amorphous Al2O3 at 7.2 OH per nm² with surface O-MoOCl3* formed via O-H* + MoOCl4 → O-MoOCl3* + HCl, reaction MoOCl3* + H2 → MoHCl3(OH)*, 10 Pa gas pressure, 1.11 nm² cell by transition-state theory on r2SCAN+rVV10 (remark: not checked against measurements; one patch of a glass that a learned potential made; the slab has a lower form; with estimated vibrations) → log10 of the frequency factor for reaction of the adsorbed molecule in s⁻¹ at 250 °C 11.1, log k (base 10, k in s⁻¹) for the surface reaction from the adsorbed state at 250 °C -6.5
model SiOCH: methylated a-SiO2, 2.8 Si-CH3 nm⁻², 1.4 OH nm⁻², reaction [C4H12NSi]* + RuCpEt(CO)2 → [C4H12NSi]Ru(C5H5)Et(CO)* + CO (RuCpEt(CO)2 = dicarbonyl(cyclopentadienyl)(ethyl)ruthenium) at a full inhibitor layer of bis(dimethylamino)dimethylsilane (bound by SiMe2(NMe2)2 + H* → SiC4H12N* + C2H7N; 0.7 per nm²), 10 Pa gas pressure, 1.45 nm² cell by transition-state theory on r2SCAN+rVV10 (remark: not checked against measurements; from a constrained structure, not a true saddle; one patch of a glass that a learned potential made; the slab may have a lower form; with estimated vibrations) → log10 of the frequency factor for reaction of the adsorbed molecule in s⁻¹ at 250 °C 12.4, log k (base 10, k in s⁻¹) for the surface reaction from the adsorbed state at 250 °C -11.2
NH2/NH-terminated amorphous Si3N4 (4.3 NH2/nm², 4.3 NH/nm²), reaction N-H* + Ru(tmm)(CO)3 → N-Ru(CO)3(tmm·H)* (Ru(tmm)(CO)3 = tricarbonyl(trimethylenemethane)ruthenium) at a full inhibitor layer of acetic acid (bound by AcOH + NH2* → C2H3O2* + NH3; 4.3 per nm²), less one molecule per cell,, 10 Pa gas pressure, 1.16 nm² cell by transition-state theory on r2SCAN+rVV10 (remark: not checked against measurements; from a constrained structure, not a true saddle; its edge-sharing tetrahedra may be unusually reactive; one patch of a glass that a learned potential made; the slab has a lower form; the true top may be higher; with estimated vibrations) → log10 of the frequency factor for reaction of the adsorbed molecule in s⁻¹ at 250 °C 13.2, log k (base 10, k in s⁻¹) for the surface reaction from the adsorbed state at 250 °C -0.7
bare W(110) surface, reaction Hf(NMe2)4 → Hf(NMe2)3* + NMe2* (Hf(NMe2)4 = tetrakis(dimethylamido)hafnium) at a full inhibitor layer of methanethiol (bound by MeSH → CH3S* + ½ H2; 8.1 per nm²), 10 Pa gas pressure, 1.48 nm² cell by transition-state theory on r2SCAN+rVV10 (remark: not checked against measurements; from a constrained structure, not a true saddle; with estimated vibrations) → log10 of the frequency factor for reaction of the adsorbed molecule in s⁻¹ at 250 °C 8.2, log k (base 10, k in s⁻¹) for the surface reaction from the adsorbed state at 250 °C -43.7
bare Cu(111) surface, reaction HfCp(NMe2)3 → C11H22HfN3* + H* (by C-H scission; HfCp(NMe2)3 = (cyclopentadienyl)tris(dimethylamido)hafnium) at a full inhibitor layer of ethanol (bound by EtOH → C2H5O* + ½ H2; 4.7 per nm²), less one molecule per cell,, 10 Pa gas pressure, 1.48 nm² cell by transition-state theory on r2SCAN+rVV10 (remark: not checked against measurements; the inhibitors move aside, over an unknown barrier; with estimated vibrations) → log10 of the frequency factor for reaction of the adsorbed molecule in s⁻¹ at 250 °C 12.7, log k (base 10, k in s⁻¹) for the surface reaction from the adsorbed state at 250 °C 2.2
bare Ru(0001) surface, reaction [C6H17N2Si]* + Hf(NEtMe)4 → NEtMe* + [C6H17N2Si]Hf(NEtMe)3* (Hf(NEtMe)4 = tetrakis(ethylmethylamido)hafnium) at a full inhibitor layer of bis(dimethylamino)dimethylsilane (bound by SiMe2(NMe2)2 → SiC6H17N2* + ½ H2; 1.9 per nm²), 10 Pa gas pressure, 1.57 nm² cell by transition-state theory on r2SCAN+rVV10 (remark: not checked against measurements; from a constrained structure, not a true saddle; with estimated vibrations) → log10 of the frequency factor for reaction of the adsorbed molecule in s⁻¹ at 250 °C 9.7, log k (base 10, k in s⁻¹) for the surface reaction from the adsorbed state at 250 °C -19.5
amorphous HfO2 with 6.7 OH per nm², reaction O-H* + HfCl4 → O-HfCl3* + HCl at a full inhibitor layer of methanesulfonic acid (bound by MeSO3H + OH* → CH3SO3* + H2O; 4.2 per nm²), 1.19 nm² cell, gas at 10 Pa by transition-state theory on r2SCAN+rVV10 (remark: not checked against measurements; from a constrained structure, not a true saddle; one patch of a glass that a learned potential made; the products lie above the transition state; with estimated vibrations) → log10 of the frequency factor for reaction of the adsorbed molecule in s⁻¹ at 250 °C 13.1
non-crystalline Ta2O5 with 4.7 surface OH groups per square nanometer, reaction Ru(acac)3 → Ru(acac)2* + acac* (Ru(acac)3 = tris(acetylacetonato)ruthenium), 10 Pa gas pressure, 1.27 nm² cell by transition-state theory on r2SCAN+rVV10 (remark: this method missed its lab check on sticking probabilities; a lower path may exist; crowded by its periodic images; one patch of a glass that a learned potential made; other bonds change too; the saddle may be that of another motion; the slab has a lower form; with estimated vibrations) → log10 of the frequency factor for reaction of the adsorbed molecule in s⁻¹ at 250 °C 13.6, log k (base 10, k in s⁻¹) for the surface reaction from the adsorbed state at 250 °C -10.4